Q: What does PBE give for silver trifluoride (R-3c)?
A: The density is 4.06 g/cm³, the energy above competing phases is -49 meV/atom, the cohesive energy is 2.53 eV/atom and the states at Fermi level is 0.29 per eV per atom.

Task: estimate the r2SCANh result for NaZnAlN2 (P21/m).
Answer: formation energy -0.71 eV/atom